Computed values

We ran HSE06 hybrid DFT on Sc vacancy in Sc3In3ZrSe8 in R-3m (remark: further charges may be stable) and found that its (1-/0) thermodynamic transition level above the valence band edge is 0.00 eV, its (1-/0) thermodynamic transition level below the conduction band edge is 0.29 eV, its (2-/1-) thermodynamic transition level above the valence band edge is 0.01 eV, its (2-/1-) thermodynamic transition level below the conduction band edge is 0.28 eV, its (3-/2-) thermodynamic transition level above the valence band edge is 0.03 eV and its (3-/2-) thermodynamic transition level below the conduction band edge is 0.26 eV.
When Ba2Rh2GeSi in P4mm is calculated with r2SCAN+rVV10, the layer exfoliation energy is 40.3 meV/Å^2, the E_exf per atom is 115 meV/atom, the single-layer electronic density of states at the Fermi energy is 0.68 per eV per atom, the electrostatic potential step across the monolayer is 0.08 eV and the monolayer thickness excluding van der Waals radii is 5.66 angstrom.
We ran HSE06 hybrid DFT on the (100) surface plane of SrTiP2O8 in C2/c, #15 (terminated by half a layer of Sr over O, from the bulk band edges) and found that its EA is 1.16 eV.
We ran r2SCAN with HSE06 band edges on N on O's site in AlAsO4 in P3121 (site 6c at 0.12 0.71 0.79) and found that its ZPL position for hole capture by a center of charge -1 is 3.67 eV, its relaxation energy E_rel (hole capture, initial charge -1) is 1.20 eV, its mean phonon energy ħω for hole capture at q = -1 is 79 meV, its lower limit on the Huang–Rhys factor for hole capture by a center of charge -1 is 15.1, its classical NMP hole-capture barrier (initial charge state -1) is 1.28 eV and its luminescence peak if a centre of charge -1 captures a hole radiatively is 2.47 eV.
We ran r2SCAN meta-GGA on a self-trapped hole in Mg2(SeO3)F2 in Pnma and found that its self-trapping energy E_ST is 0.90 eV, its level position above the VBM is 2.20 eV, its lattice deformation energy is 1.30 eV and its hopping barrier is 0.34 eV.
When a H interstitial in RuTaSb in F-43m, #216 (at the defect's most favorable μ limit) is calculated with r2SCAN with HSE06 band edges, the formation energy in the +1 charge state with the Fermi level at the valence band maximum is 0.70 eV, the formation energy in the 0 charge state with the Fermi level at the valence band maximum is 1.99 eV and the formation energy in the -1 charge state with the Fermi level at the valence band maximum is 3.62 eV.
When Cr diffusing interstitially in anatase TiO2 in I41/amd, #141 (q = +3, unpaired electrons: 3) is calculated with r2SCAN meta-GGA, the barrier to long-range migration in three dimensions is 1.08 eV.
When the Al self-interstitial in spinel Al2ZnS4 is calculated with r2SCAN with HSE06 band edges, the no. of unpaired electrons for defect charge +3 is 0.00, the no. of unpaired electrons for defect charge +2 is 1, the no. of unpaired electrons for defect charge +1 is 0.00, the no. of unpaired electrons for defect charge 0 is 1 and the no. of unpaired electrons for defect charge -1 is 0.00.
We ran r2SCAN with HSE06 band edges on Y replacing Ba in BaAsF7 in P-1, #2 (at the defect's most favorable μ limit) and found that its formation energy in the +1 charge state with the Fermi level at the valence band maximum is -2.18 eV, its formation energy in the 0 charge state with the Fermi level at the valence band maximum is 2.34 eV and its formation energy in the -1 charge state with the Fermi level at the valence band maximum is 5.73 eV.
When interstitial O in Bi3InO6 in R-3 is calculated with r2SCAN with HSE06 band edges (remark: further charges may be stable), the (2-/0) thermodynamic transition level above the valence band edge is 1.04 eV and the (2-/0) thermodynamic transition level below the conduction band edge is 2.34 eV.
We ran r2SCAN+rVV10 on the (20-1) surface plane of GeSe2F5 in C2/m, #12 (terminated by F over F and Se) and found that its WF is 7.39 eV.
When Ca on Hf's site next to N on O's site in monoclinic HfO2 in P21/c is calculated with PBE0, the E_b for Ca_Hf′′ + N_O^{••••} -> (Ca_Hf–N_O)^{••} (> 0 is attractive) is 2.71 eV, the E_b for Ca_Hf′′ + N_O^{••} -> (Ca_Hf–N_O)^{×} (> 0 is attractive) is 1.46 eV, the E_b for Ca_Hf′′ + N_O^{×} -> (Ca_Hf–N_O)′′ (> 0 is attractive) is 0.13 eV and the E_b for Ca_Hf′′ + N_O′ -> (Ca_Hf–N_O)′′′ (> 0 is attractive) is -0.79 eV.
When Ge diffusing interstitially in β-Ga2O3 in C2/m, #12 (q = +2) is calculated with HSE06 hybrid DFT, the energy barrier for migration along [0 1 0] is 0.83 eV.
When the (101) surface plane of IrRhY in Imma, #74 (terminated by half a layer of Ir over Y) is calculated with r2SCAN meta-GGA, the shift of the outer Ir atoms toward the vacuum, relative to the slab midplane is -0.09 angstrom.
We ran r2SCAN with HSE06 band edges on Cl on O's site in Fr3Lu(PO4)2 in P-3m1 (site 2d at 1/3 2/3 0.87) and found that its ZPL position for hole capture by a center of charge 0 is 3.72 eV, its relaxation energy E_rel (hole capture, initial charge 0) is 2.65 eV, its mean phonon energy ħω for hole capture at q = 0 is 44 meV, its lower limit on the Huang–Rhys factor for hole capture by a center of charge 0 is 60.9, its classical NMP hole-capture barrier (initial charge state 0) is 0.11 eV and its luminescence peak if a centre of charge 0 captures a hole radiatively is 1.07 eV.
When the (010) surface plane of AuAg3Ca2 in Cm, #8 (terminated by AuAg3Ca2 over AuAg3Ca2) is calculated with r2SCAN meta-GGA, the WF is 3.51 eV.
We ran HSE06 hybrid DFT on the As-P pair (As_Te–P_Te) in sphalerite-type CdTe (remark: a lower state of As_Te–P_Te(+1) may be missing; the host may rearrange around P_Te(+1)) and found that its E_b for As_Te^{×} + P_Te^{•} -> (As_Te–P_Te)^{•} (> 0 is attractive) is 0.90 eV.
We ran r2SCAN meta-GGA on dilute-limit P incorporation in Pd3NiSi4 in P21/m, #11 (remark: it replaces Si) and found that its ΔH_soln (at solute saturation) is 0.67 eV and its change in volume on solute incorporation is -0.1 Å³ per solute atom.
We ran r2SCAN+rVV10 with HSE06 band edges on a Si-site vacancy in Al2SiTe in I-42d, #122 (remark: further charges may be stable) and found that its no. of unpaired electrons for defect charge +2 is 0.00, its no. of unpaired electrons for defect charge 0 is 0.00, its no. of unpaired electrons for defect charge -1 is 1 and its no. of unpaired electrons for defect charge -2 is 0.00.
When O vacancy in Pb6B10O21 in P-1 (site 2i at 0.35 0.42 0.2) is calculated with DD-RSH-CAM (remark: further charges may be stable), the (0/2+) thermodynamic transition level above the valence band edge is 4.06 eV and the (0/2+) thermodynamic transition level below the conduction band edge is 1.46 eV.
We ran r2SCAN meta-GGA on InLa3S6 in P21212, #18 and found that its calculated band gap is 1.40 eV.
When the F-vacancy pair (F_O–V_Hf) in hafnon (HfSiO4) is calculated with HSE06 hybrid DFT (remark: the host may rearrange around F_O–v_Hf(+2); a lower state of F_O–v_Hf(+2) may be missing; the host may rearrange around v_Hf(+1)), the E_b for F_O^{•} + V_Hf^{•} -> (F_O–V_Hf)^{••} (> 0 is attractive) is 1.25 eV.
When a disordered solid solution of Ta1.875Ru1.125N5 in Cmcm, #63 is calculated with r2SCAN meta-GGA (remark: One of its two starts of the spins gave no result, and may have been far lower, so its energies are only upper limits), the ⟨d_NN(Ta–N)⟩ is 2.09 angstrom and the ⟨d_NN(Ru–N)⟩ is 2.06 angstrom.
We ran r2SCAN meta-GGA on the (101) surface of tetragonal Mn3Ge in I4/mmm (ending in Mn over Mn and Ge) and found that its WF is 4.14 eV.